Compound, Space group, System, Method, Remark, Result
monoclinic HfO2, P21/c, "N on O's site next to Zr on Hf's site, charge 0, spin 1/2, on the O site with 3 Hf at a mean 2.08 Å, about C1 symmetry, nucleus: O with 3 Hf at 2.05 to 2.13 Å, 2.79 Å from the atom with the most spin", DD-PBE0 on HSE06 geometries, this charge is never the stable one, ¹⁷O hyperfine coupling (Axx + Ayy + Azz)/3 -6.80 MHz; A_dip(¹⁷O) (A∥ = A_iso + 2A_dip) -4.69 MHz; Voronoi atomic spin population ρ 0.028 electrons
θ-Al2O3, No. 12, "Si_Al-V_O pair, charge 0, spin 1/2, on the Al site with 4 O at a mean 1.77 Å and the O site with 3 Al at a mean 1.79 Å, about C1 symmetry, nucleus: O with 1 Si at 1.75 Å and 3 Al at 1.94 to 2.10 Å, 4.46 Å from the atom with the most spin", HSE06, -, ¹⁷O hyperfine coupling (Axx + Ayy + Azz)/3 -49.1 MHz; A_dip(¹⁷O) (A∥ = A_iso + 2A_dip) -5.21 MHz; ¹⁷O quadrupole coupling constant -2.80 MHz; EFG asymmetry (Vxx − Vyy)/Vzz 0.30; Voronoi atomic spin population ρ 0.036 electrons; integrated s spin density inside the atomic PAW sphere 0.005 electrons